{"compound": "amorphous HfO₂ with 6.7×10¹⁴ OH/cm²", "system": "reaction Hf(NMe2)4 → HfC8H24N4(H)* (in which the surface's O-H bond parts, with what it took from the surface in brackets; Hf(NMe2)4 = tetrakis(dimethylamido)hafnium) at a full inhibitor layer of pyrrole (bound by pyrrole + OH* → C4H4N* + H2O; 3.3 per nm²), less one molecule per cell,, 1.19 nm² cell, gas at 10 Pa", "method": "transition-state theory on optB88-vdW//r2SCAN+rVV10", "remark": "not checked against measurements; a product has no bond to the surface, and might desorb; from a constrained structure, not a true saddle; one patch of a glass that a learned potential made; the product can fall back, so it assumes a further step that takes 1 s; with estimated vibrations", "log10(r_net / s⁻¹) per site at 150 °C, competing reactions neglected": 1.6, "log10(r_net / s⁻¹) per site at 250 °C, competing reactions neglected": -2.2, "log10(r_net / s⁻¹) per site at 350 °C, competing reactions neglected": -5.2}
{"compound": "amorphous Al₂O₃ with 7.2×10¹⁴ OH/cm²", "system": "reaction O-H* + HfCl4 → O-HfCl3* + HCl at a full inhibitor layer of acetylacetone (enol) (bound by Hacac + OH* → C5H7O2* + H2O; 3.6 per nm²), 1.11 nm² cell, gas at 10 Pa", "method": "transition-state theory on HSE06-D3(BJ)//r2SCAN+rVV10", "remark": "not checked against measurements; one patch of a glass that a learned potential made; the slab has a lower form; with estimated vibrations", "log10(r_net / s⁻¹) per site at 150 °C, competing reactions neglected": -15.4, "log10(r_net / s⁻¹) per site at 250 °C, competing reactions neglected": -9.9, "log10(r_net / s⁻¹) per site at 350 °C, competing reactions neglected": -6.5}
{"compound": "amorphous TiO₂ with 4.1×10¹⁴ OH/cm²", "system": "reaction O-H* + MoCl5 → O-MoCl4* + HCl at a full inhibitor layer of acetylacetone (enol) (bound by Hacac + OH* → C5H7O2* + H2O; 2.0 per nm²), 1.46 nm² cell, gas at 10 Pa", "method": "transition-state theory on r2SCAN+rVV10", "remark": "not checked against measurements; one patch of a glass that a learned potential made; with estimated vibrations", "log10(r_net / s⁻¹) per site at 250 °C, competing reactions neglected": 3.2, "log10(r_net / s⁻¹) per site at 400 °C, competing reactions neglected": 2.3, "log10(r_net / s⁻¹) per site at 550 °C, competing reactions neglected": 1.7}
{"compound": "monoclinic ZrO₂(1̄11), hydroxylated (4.5 bridging OH per nm²)", "system": "reaction O-H* + Ru(EtCp)2 → O-Ru(EtCp)* + EtCpH (Ru(EtCp)2 = bis(ethylcyclopentadienyl)ruthenium), 1.33 nm² cell, gas at 10 Pa", "method": "transition-state theory on ωB97M-V//r2SCAN+rVV10", "remark": "r2SCAN+rVV10 missed its lab check on sticking probabilities; an upper limit", "log10(r_net / s⁻¹) per site at 150 °C, competing reactions neglected": -14.2, "log10(r_net / s⁻¹) per site at 250 °C, competing reactions neglected": -11.8, "log10(r_net / s⁻¹) per site at 350 °C, competing reactions neglected": -10.2, "log10(r_net / s⁻¹) per site at 450 °C, competing reactions neglected": -9.0}
{"compound": "amorphous SiO2 with 4.1 OH per nm²", "system": "reaction C3H9Si* + H2 → C3H10Si + H* at a full inhibitor layer of (dimethylamino)trimethylsilane (bound by SiMe3(NMe2) + H* → SiC3H9* + C2H7N; 2.8 per nm²), 1.45 nm² cell, gas at 10 Pa", "method": "transition-state theory on rev-vdW-DF2//r2SCAN+rVV10", "remark": "r2SCAN+rVV10 missed its lab check on layers' densities and losses; one patch of a glass that a learned potential made; the loss may only thin the layer; the slab has a lower form", "log10(r_net / s⁻¹) per site at 150 °C, competing reactions neglected": -25.9, "log10(r_net / s⁻¹) per site at 250 °C, competing reactions neglected": -20.4, "log10(r_net / s⁻¹) per site at 350 °C, competing reactions neglected": -16.7, "log10(r_net / s⁻¹) per site at 450 °C, competing reactions neglected": -14.0}
{"compound": "disordered RuO2 layer on Ru(0001), with 3.8 OH per nm² (a model of ruthenium's native oxide)", "system": "reaction O-H* + Ru(tmm)(CO)3 → O-Ru(CO)3(tmm·H)* (Ru(tmm)(CO)3 = tricarbonyl(trimethylenemethane)ruthenium) at a full inhibitor layer of (dimethylamino)trimethylsilane (bound by SiMe3(NMe2) + H* → SiC3H9* + C2H7N; 2.5 per nm²), 1.57 nm² cell, gas at 10 Pa", "method": "transition-state theory on optB88-vdW//r2SCAN+rVV10", "remark": "not checked against measurements; a surface atom is drawn up, over an unknown barrier; from a constrained structure, not a true saddle; its electronic state is in doubt; one patch of a glass that a learned potential made; the product can fall back, so it assumes a further step that takes 1 s; the true top may be higher; with estimated vibrations", "log10(r_net / s⁻¹) per site at 150 °C, competing reactions neglected": -22.1, "log10(r_net / s⁻¹) per site at 250 °C, competing reactions neglected": -20.6, "log10(r_net / s⁻¹) per site at 350 °C, competing reactions neglected": -19.5}
{"compound": "TiN(100) (clean surface)", "system": "reaction [CH3O]* + Ru(dmbd)(CO)3 → [CH3O]Ru(dmbd)(CO)2* + CO (Ru(dmbd)(CO)3 = tricarbonyl(2,3-dimethylbutadiene)ruthenium) at a full inhibitor layer of trimethoxy(propyl)silane (bound by Si(nPr)(OMe)3 → SiC5H13O2* + CH3O*; 1.7 per nm²), less one molecule per cell,, 1.78 nm² cell, gas at 10 Pa", "method": "transition-state theory on rev-vdW-DF2//r2SCAN+rVV10", "remark": "not checked against measurements; a spectator ligand has slipped on or left its metal; from a constrained structure, not a true saddle; its electronic state is in doubt; the constraint may raise the top; with estimated vibrations", "log10(r_net / s⁻¹) per site at 150 °C, competing reactions neglected": -18.4, "log10(r_net / s⁻¹) per site at 250 °C, competing reactions neglected": -15.6, "log10(r_net / s⁻¹) per site at 350 °C, competing reactions neglected": -13.6}
{"compound": "clean (0001) surface of ruthenium", "system": "reaction HfCp(OMe)3 → Hf(C5H5)(OMe)2* + OMe* (HfCp(OMe)3 = (cyclopentadienyl)trimethoxohafnium), 1.01 nm² cell, gas at 10 Pa", "method": "transition-state theory on rev-vdW-DF2//r2SCAN+rVV10", "remark": "this method missed its lab check on sticking probabilities; the product can fall back, so it assumes a further step that takes 1 s; with estimated vibrations", "log10(r_net / s⁻¹) per site at 150 °C, competing reactions neglected": -0.4, "log10(r_net / s⁻¹) per site at 250 °C, competing reactions neglected": -0.5, "log10(r_net / s⁻¹) per site at 350 °C, competing reactions neglected": -0.8, "log10(r_net / s⁻¹) per site at 450 °C, competing reactions neglected": -3.2}
{"compound": "clean (111) surface of copper", "system": "reaction [C8H17S]* + HfCl4 → Cl* + [C8H17S]HfCl3 at a full inhibitor layer of 1-octanethiol (bound by OctSH → C8H17S* + ½ H2; 6.1 per nm²), less one molecule per cell,, 1.48 nm² cell, gas at 10 Pa", "method": "transition-state theory on r2SCAN+rVV10", "remark": "not checked against measurements; from a constrained structure, not a true saddle; the products lie above the transition state; the separated products may be too high; the top may be a constrained point on the way into the layer; with estimated vibrations", "log10(r_net / s⁻¹) per site at 150 °C, competing reactions neglected": -11.3, "log10(r_net / s⁻¹) per site at 250 °C, competing reactions neglected": -9.3, "log10(r_net / s⁻¹) per site at 350 °C, competing reactions neglected": -7.9}
{"compound": "clean (110) surface of molybdenum", "system": "reaction HfCl4 → HfCl3* + Cl*, 1.12 nm² cell, gas at 10 Pa", "method": "transition-state theory on rev-vdW-DF2//r2SCAN+rVV10", "remark": "this method missed its lab check on sticking probabilities; an unconfirmed saddle; the product can fall back, so it assumes a further step that takes 1 s; the product is barely a minimum; with estimated vibrations", "log10(r_net / s⁻¹) per site at 150 °C, competing reactions neglected": -0.4, "log10(r_net / s⁻¹) per site at 250 °C, competing reactions neglected": -0.3, "log10(r_net / s⁻¹) per site at 350 °C, competing reactions neglected": -0.3, "log10(r_net / s⁻¹) per site at 450 °C, competing reactions neglected": -0.2}
{"compound": "clean (110) surface of tungsten", "system": "reaction Hf(NMe2)4 → Hf(NMe2)3* + NMe2* (Hf(NMe2)4 = tetrakis(dimethylamido)hafnium) at a full inhibitor layer of butylamine (bound by BuNH2 → C4H10N* + ½ H2; 6.1 per nm²), less one molecule per cell,, 1.48 nm² cell, gas at 10 Pa", "method": "transition-state theory on optB88-vdW//r2SCAN+rVV10", "remark": "not checked against measurements; from a constrained structure, not a true saddle; the final products' energy is unknown; with estimated vibrations", "log10(r_net / s⁻¹) per site at 150 °C, competing reactions neglected": -78.7, "log10(r_net / s⁻¹) per site at 250 °C, competing reactions neglected": -65.0, "log10(r_net / s⁻¹) per site at 350 °C, competing reactions neglected": -55.7}
{"compound": "a-Si₃N₄ with an areal density of 4.3 per nm² for NH₂ and 4.3 per nm² for NH", "system": "reaction N-H* + Ru(cymene)(chd) → N-Ru(cymene)(chd·H)* (Ru(cymene)(chd) = (1,3-cyclohexadiene)(p-cymene)ruthenium), 1.16 nm² cell, gas at 10 Pa", "method": "transition-state theory on rev-vdW-DF2//r2SCAN+rVV10", "remark": "this method missed its lab check on sticking probabilities; a lower path may exist; crowded by its periodic images; its edge-sharing tetrahedra may be unusually reactive; one patch of a glass that a learned potential made; the product can fall back, so it assumes a further step that takes 1 s; the slab has a lower form", "log10(r_net / s⁻¹) per site at 150 °C, competing reactions neglected": -14.6, "log10(r_net / s⁻¹) per site at 250 °C, competing reactions neglected": -14.7, "log10(r_net / s⁻¹) per site at 350 °C, competing reactions neglected": -14.7, "log10(r_net / s⁻¹) per site at 450 °C, competing reactions neglected": -14.7}
{"compound": "bare C54-TiSi2(001)", "system": "reaction MoCl5 → MoCl4* + Cl* at a full inhibitor layer of trimethoxy(propyl)silane (bound by Si(nPr)(OMe)3 → SiC5H13O2* + CH3O*; 1.3 per nm²), less one molecule per cell,, 1.57 nm² cell, gas at 10 Pa", "method": "transition-state theory on rev-vdW-DF2//r2SCAN+rVV10", "remark": "not checked against measurements; from a constrained structure, not a true saddle; the product can fall back, so it assumes a further step that takes 1 s; the slab has a lower form; with estimated vibrations", "log10(r_net / s⁻¹) per site at 250 °C, competing reactions neglected": 2.8, "log10(r_net / s⁻¹) per site at 400 °C, competing reactions neglected": 2.6, "log10(r_net / s⁻¹) per site at 550 °C, competing reactions neglected": 2.5}
{"compound": "amorphous WO₃, OH coverage 4.1 nm⁻² (native WOx model)", "system": "reaction O-[C5H13O2Si]* + Ru(EtCp)2 → O-Ru(EtCp)* + [C5H13O2Si]EtCp (Ru(EtCp)2 = bis(ethylcyclopentadienyl)ruthenium) at a full inhibitor layer of trimethoxy(propyl)silane (bound by Si(nPr)(OMe)3 + H* → SiC5H13O2* + CH4O; 2.0 per nm²), less one molecule per cell,, 1.46 nm² cell, gas at 10 Pa", "method": "transition-state theory on optB88-vdW//r2SCAN+rVV10", "remark": "not checked against measurements; from a constrained structure, not a true saddle; one patch of a glass that a learned potential made; the final products' energy is unknown; with estimated vibrations", "log10(r_net / s⁻¹) per site at 150 °C, competing reactions neglected": -50.3, "log10(r_net / s⁻¹) per site at 250 °C, competing reactions neglected": -39.9, "log10(r_net / s⁻¹) per site at 350 °C, competing reactions neglected": -33.7}
{"compound": "Cu2O(100) with 5.6 bridging OH per nm² (a model of copper's native oxide)", "system": "reaction Zr(NMe2)4 → Zr(NMe2)3* + NMe2* (with further changes of bonds; Zr(NMe2)4 = tetrakis(dimethylamido)zirconium), 1.43 nm² cell, gas at 10 Pa", "method": "transition-state theory on optB88-vdW//r2SCAN+rVV10", "remark": "r2SCAN+rVV10 missed its lab check on sticking probabilities; crowded by its periodic images; includes a rearrangement of the surface; other bonds change too; the product can fall back, so it assumes a further step that takes 1 s; the saddle may be that of another motion; with estimated vibrations", "log10(r_net / s⁻¹) per site at 150 °C, competing reactions neglected": 2.7, "log10(r_net / s⁻¹) per site at 250 °C, competing reactions neglected": -1.5, "log10(r_net / s⁻¹) per site at 350 °C, competing reactions neglected": -4.3, "log10(r_net / s⁻¹) per site at 450 °C, competing reactions neglected": -6.3}